RPBE at r2SCAN's lattice gives a Si-for-Zr substitution in m-zirconium(IV) oxide (charge 0, C1 symmetry, local vibrational mode: the 3rd highest of 3) (remark: its lab check passed, but had no case like this; the structure may be metastable in r2SCAN; may lie within the host's longitudinal optical band) a harmonic wavenumber of 799 cm-1. harmonic transition-state theory on optB88-vdW//rev-vdW-DF2 predicts that the step with initial state CO* and final state C* + O* on Rh (211) (remark: the same calculation in rev-vdW-DF2 missed its lab check on barriers) has a log10 of the forward rate constant in s⁻¹ (200 °C) of -6.7, a log10 of the forward rate constant in s⁻¹ (300 °C) of -3.5, a log10 of the forward rate constant in s⁻¹ (400 °C) of -1.2, a log10 of the backward rate constant in s⁻¹ (300 °C, per site at unit coverages) of 2.2 and a log10 of the reaction probability per collision from the gas (300 °C) of -1.2. ωB97X-D3(BJ) predicts that gaseous SiH(NiPr2)⁺ (doublet, cation of: (diisopropylamido)hydridosilicon) has a zero-point energy of 5.569 eV. ωB97X-D3(BJ) predicts that gaseous Ir(MeCp)(cod) (name: (1,5-cyclooctadiene)(methylcyclopentadienyl)iridium) has a shortest Ir-C distance (center to ligand) of 2.091 Å, a longest Ir-C distance (center to ligand) of 2.278 Å and a MeCp-Ir-cod angle of 180 degrees. HSE06 (relaxed in HSE06) gives H interstitial defect in a low-density amorphous InGaZnO₄ network (4.75 g cm⁻³) (mean over samples, Fermi level at the conduction band minimum, against ½H₂) (remark: a learned potential made the glass; the activation energy is too high, to judge by measurements) a lowest formation energy plus long-range migration barrier (charge +1) of 0.64 eV. unimolecular rate theory on ωB97M-V//PBE0-D3(BJ) predicts that gaseous cyclo[CH2CHCHCH2CHCHCHCH] (10 Pa in 100 Pa of N2) (remark: this method missed its lab check on main-group rates; faster routes may be missing) has a log10 of an upper bound on the total one-step unimolecular decomposition rate in s⁻¹ (100 °C) of -27.2, a log10 of an upper bound on the total one-step unimolecular decomposition rate in s⁻¹ (200 °C) of -17.9, a log10 of an upper bound on the total one-step unimolecular decomposition rate in s⁻¹ (300 °C) of -11.8, a log10 of an upper bound on the total one-step unimolecular decomposition rate in s⁻¹ (400 °C) of -7.5 and a temperature at which an upper bound on the total one-step unimolecular decomposition rate reaches 0.01 s⁻¹ of 595 °C. DFT-r2SCAN gives a vacancy–O defect pair (V_F–O_F) in calcium difluoride (CaF₂) in Fm-3m (charge 0, C2v symmetry, local vibrational mode: the 3rd highest of 3) (remark: may lie within the host's longitudinal optical band) a harmonic wavenumber of 444 cm-1. transition-state theory on ωB97M-V//r2SCAN+rVV10 gives the reaction O-[C3H9Si]* + Ru(acac)2(CO)2 → O-Ru(acac)(CO)2* + [C3H9Si]acac (Ru(acac)2(CO)2 = bis(acetylacetonato)dicarbonylruthenium) at a full inhibitor layer of (dimethylamino)trimethylsilane (bound by SiMe3(NMe2) + H* → SiC3H9* + C2H7N; 2.8 per nm²) on a-SiO₂ (4.1 OH/nm²) (surface cell area 1.45 nm², p = 10 Pa) (remark: not checked against measurements; from a constrained structure, not a true saddle; one patch of a glass that a learned potential made; the slab has a lower form; with estimated vibrations) a log10 of the rate constant of the reaction from the adsorbed state in s⁻¹ (250 °C) of -23.4. r2SCAN ΔSCF gives a Ga atom (neighbours O at 1.87, 1.92, 1.94, 1.95 and 2.02 Å; nearest metal Zn at 2.99 Å; 2.47 Å from the defect) at interstitial H (charge +1; as a hydroxyl; nearest metals Ga at 2.5 Å, Zn at 2.5 Å, Zn at 2.6 Å, Zn at 2.7 Å and In at 2.8 Å) in a-InGaZnO (In:Ga:Zn = 1:1:4) (remark: not checked against measurements; a learned potential made the glass; without the cell's charged background, about 0.2 eV higher per unit of positive charge) a core-level Ga 2p binding-energy shift (relative to its element's mean in the defect-free film) of 0.20 eV. DFT-HSE06 predicts that silicon dangling bond with two Si neighbors and one O neighbor, near the interface between Si(001) and HfO₂ (0.6 Å into the Si from interface 2, the lower (001) face of Si against HfO2, total charge 0, reaction: Si-H + H′2 → Si-H′ + HH′) (remark: one path at one site in one model; the products have a lower arrangement; this method missed its lab check) has a reverse barrier of 1.39 eV. LC-ωPBE-D3(BJ)/SMD//B3LYP-D4 predicts that the aqueous cleavage of the Sn-O bond of Sn(OH)3-OIn(OH)2(H2O) (a cluster model of an oxide of In, Ga, Zn or Sn, such as IGZO or ITO) by water (3 extra explicit H2O, pure water, hydrolysis reaction) (remark: this method missed its lab check; the metal has fewer neighbors than in many solids, so may react far more easily than its film; the metal may hold too few waters; ωB97M-V's barriers on metals are below measured ones; forms with a further bridge, which can be much lower, were left out) has a Gibbs energy barrier at 25 °C (largest rise from the reactants or any minimum reached first) of 50.2 kJ/mol and a log10 of the Eyring rate per bond in s⁻¹ (25 °C, in pure water) of 4.0. TASK predicts that a Si vacancy near the interface of pseudomorphic Si0.5Ge0.5 on Si(001) (3.5 Å into the Si0.5Ge0.5 from interface 1, at a site bonded to 2 Ge + 2 Si) (remark: one site in one model; shallow levels aren't counted) has a stable charge with the Fermi level at the VBM of Si0.5Ge0.5 of 0.00 e and a stable charge with the Fermi level at the CBM of Si0.5Ge0.5 of -2 e. TASK on r2SCAN geometries predicts that 1.5×10²¹ cm⁻³ Sb-doped Si₃Ge (P-4m2 host, Si-site dopant fraction 4.17%) (ordered alloy, periodic array of neutral dopants, site beside 2 Si and 2 Ge, at the undoped r2SCAN lattice, site symmetry mm2, no spin-orbit coupling) (remark: not checked against measurements; another form is close in energy, and other methods may prefer it) has a number of free electrons per dopant of 1. HSE06 at r2SCAN's lattice gives B on C's site next to interstitial H in C in Fd-3m (charge 0, C1 but nearly Cs symmetry, local vibrational mode: the 3rd highest of 3) a harmonic wavenumber of 1410 cm-1. HSE06-D3(BJ)//r2SCAN+rVV10 predicts that the reaction SiH4(g) + H* → SiH3* + H2(g) (exchange with a surface group; the molecule's Si atom gives one of its own H atoms to the leaving group, and takes the surface's) at a surface Si atom on H/Si(001)-(2×1) (2.36 nm² supercell) (remark: not checked against measurements) has an activation barrier (from the adsorbed state) of 2.47 eV, a transition-state energy (relative to the separated reactants) of 2.17 eV, a reverse barrier (from the adsorbed products) of 2.50 eV and an overall barrier (largest rise from any state to a later one, desorption included) of 2.47 eV. DFT-HSE06 predicts that an As dangling bond (back-bonded to two Ga and one Al) near the Al₂O₃/As-terminated GaAs(001) interface (1.0 Å into the GaAs from interface 2, the lower As-terminated (001) face of GaAs against Al2O3, total charge 0, reaction: As• + H2O → As-OH + H) (remark: one path at one site in one model; the released atom ends up bonded, not free; an end point may not be fully relaxed; the end is hardly a minimum; more than one step, with one saddle converged; the products have a lower arrangement; not checked against measurements) has a reverse barrier of 0.03 eV. PBE0-D3(BJ)/SMD//B3LYP-D4 with 12 explicit outer waters predicts that the proton dissociation step [TiO(C₂H₅NO₂)(H₂O)₄]^2+ <=> [Ti(C₂H₅NO₂)(OH)₃(H₂O)₂]^+ + H^+ in water (ligand, in any protonation state: glycinate) (remark: the same calculation in ωB97M-V/SMD missed its lab check; the method's mean absolute error on like measurements is 2.2 log units) has a pKa at 25 °C of 2.9. r2SCAN+rVV10//rev-vdW-DF2 predicts that RhF6 adsorbed on Si-terminated MnP-type RhSi(011) (axes b < a < c) (remark: the same calculation in rev-vdW-DF2 missed its lab check) has an adsorption energy (negative if bound) of -6.87 eV and a formation energy (against Rh(s), HF(g) and H2(g)) of 0.44 eV. rev-vdW-DF2 predicts that Al(N(CH3)2)2(acac) adsorbed on Al-terminated θ-CuAl2(001) (acac: acetylacetonate) (remark: this method missed its lab check) has an adsorption energy (negative if bound) of -2.72 eV and a formation energy (against Al(s), CH4(g), H2O(g), NH3(g) and H2(g)) of 4.08 eV. RPBE//r2SCAN+rVV10 predicts that the reaction Sn(py)2* + 4 F* → Sn vacancy + SnF4(py)2(g) (py = pyridine) at a top Sn atom (originally bonded to 6 F) on SnF4(001) (1.65 nm² cell) (remark: not checked against measurements; a state may be metastable) has a desorption energy of the etch product of 0.68 eV. DD-RSH-CAM predicts that Au on Ga's site in CuAu-ordered GaAlAs2 in P-4m2 (an ordered alloy) has a highest stable charge of 1 e and a lowest stable charge of -2 e. r2SCAN + transition-state theory with r2SCAN vibrations gives a Zr interstitial in dizirconium silicide (Zr₂Si) in I4/mcm (remark: this method missed its lab check on diffusion in compounds; a lower path may exist) a log10 of the defect's own diffusion coefficient in cm²/s at 300 °C (in the basal plane) of -5.2. rev-vdW-DF2 predicts that the reaction AlH₃F* + TaF₄* → TaHF₄* + AlH₂F* on the Al-terminated Al₃Ta(110) surface (remark: this method missed its lab check; the saddle is mainly another motion than the bond's breaking) has an activation barrier from the separately adsorbed reactants of 0.32 eV. DFT-r2SCAN predicts that a Zn atom (neighbours O at 1.93, 1.96 and 2.11 Å; H at 1.71 Å; nearest metal Zn at 2.84 Å; 1.71 Å from the defect) at an O vacancy holding one H (charge +1; as H on metal; the missing O was bonded to 4 Zn; nearest metals Zn at 1.8 Å, Zn at 2.0 Å, Zn at 2.5 Å, Zn at 3.0 Å and Ga at 3.0 Å) in a-Ga-Zn-O (cation ratio Ga:Zn = 1:2) (remark: such values missed their lab check; a learned potential made the glass; the sign means little, as η is near 1) has a quadrupole coupling C_Q of ⁶⁷Zn of 19.9 MHz and a field-gradient asymmetry η of 0.90. DFT-r2SCAN predicts that Mn at the Σ5 (310)[001] symmetric tilt grain boundary in fcc Cu (substituting on the most compressed Cu site, one solute atom per 0.81 nm²) (remark: this method missed its lab check) has a segregation energy from a substitutional site in bulk Cu (negative if bound) of 0.20 eV. RPBE ΔSCF on r2SCAN+rVV10 geometries gives an N atom (bonded to 2 C and Hf) of intact adsorbed Hf(NMe2)4 on clean TiN(100) (surface concentration Γ = 0.86 nm⁻²) (remark: not checked against measurements; the hole is probably overscreened in this small cell; a charge-transfer final state, so the main line may lie higher) a core-level N 1s binding-energy shift (relative to N bonded to 2 C and Hf in gaseous Hf(NMe2)4, after adding the adsorbate-free surface's work function) of -1.43 eV. binary-encounter-Bethe (BEB) theory on Hartree-Fock orbitals with an ωB97M-V threshold predicts that gaseous MnO3 (name: manganese trioxide) (remark: not checked against measurements; its ionization threshold is unsure; Hartree-Fock's electronic state may differ from DFT's) has a peak total electron-impact ionization cross section of 6.04 Å² and an electron energy at the peak of the ionization cross section of 114 eV. transition-state theory on rev-vdW-DF2//r2SCAN+rVV10 gives the reaction AsH3(g) → AsH2* + H* (dissociative adsorption; AsH2 goes to the Si atom and H to the Ge atom) at neighbouring atoms of two dimers in one row (bare Si and bare Ge) on clean Si(001)-2×1 (2.36 nm² cell) (remark: r2SCAN+rVV10 missed its lab check on barriers; a state with two lone dangling bonds may have a lower, spin-polarized form) a log10 of the rate of crossing the barrier in s⁻¹ (from the gas at 1 Torr, per free site, 600 °C) of 4.4, a log10 of the rate of crossing the barrier in s⁻¹ (from the gas at 1 Torr, per free site, 800 °C) of 4.1, a log10 of the rate of crossing the barrier in s⁻¹ (from the gas at 1 Torr, per free site, 1000 °C) of 3.9, a log10 of the rate constant of crossing the barrier in s⁻¹ (from the adsorbed state, 400 °C) of 10.0, a log10 of the rate constant of crossing the barrier in s⁻¹ (from the adsorbed state, 600 °C) of 10.6 and a log10 of the rate constant of crossing the barrier in s⁻¹ (from the adsorbed state, 800 °C) of 10.9. LC-ωPBE-D3(BJ)/SMD//B3LYP-D4 predicts that Si-Si bond cleavage in SiH₂(OH)-Si(OH)₃ (a cluster model of silicon) by OH⁻ in aqueous solution (3 additional explicit H₂O, etchant at 1 mol L⁻¹, associative reaction path) (remark: this method missed its lab check; the change with temperature is unreliable) has a log10 of the Eyring rate per bond in s⁻¹ (80 °C, 1 mol/L of etchant) of 3.2. r2SCAN+rVV10 predicts that acetic acid adsorbed on bare θ-TaN(0001), ending in Ta (coverage 1.12 per nm², intact) (remark: the surface is metastable, as it has a lower form; at best metastable, as a reacted form is lower in r2SCAN+rVV10) has a shortest bond from adsorbate O to surface Ta of 2.10 Å, a shortest bond from adsorbate C to surface Ta of 2.19 Å, a largest change in C-O bond length on adsorption of 0.335 Å, a largest change in C-C bond length on adsorption of -0.009 Å and a largest change in C-H bond length on adsorption of 0.007 Å. HSE06 on r2SCAN geometries predicts that an O atom (neighbours Zn at 1.92 Å (which has 4 O), Zn at 1.94 Å (4 O), In at 2.05 Å (3 O); 2.83 Å from the defect) at an O vacancy (charge +1; the missing O was bonded to 2 In and 2 Zn; nearest metals In at 1.8 Å, In at 2.3 Å, Zn at 2.5 Å, Zn at 2.9 Å and Zn at 2.9 Å) in a-In-Zn-O (cation ratio In:Zn = 1:3) (remark: a learned potential made the glass; it may ionize in a larger cell; this form is never the stable one in HSE06) has a net s spin on the atom (in its PAW sphere) of 0.009 electrons and a net p spin on the atom (in its PAW sphere) of 0.100 electrons. ωB97M-V//ωB97X-D3(BJ) gives gaseous MoCl(OH) (name: chloro(hydroxo)molybdenum) a change in the cation's energy on relaxing from the neutral's geometry of -0.40 eV and a change in the anion's energy on relaxing from the neutral's geometry of -0.39 eV.